First-principles data

ScV4N5 in P4/mmm, (101) surface, 5.6 Å film; GGA-PBE (remark: doubtful: the cells may differ in a second way, such as a distortion that only some of them made, so their differences needn't come from the stated change); average DOS within approximately ±0.2 eV of the Fermi level: 0.708 states/eV per atom
NaSbSeTe in R3m; SCAN (remark: doubtful); mh* (harmonic average over directions): 0.476 mₑ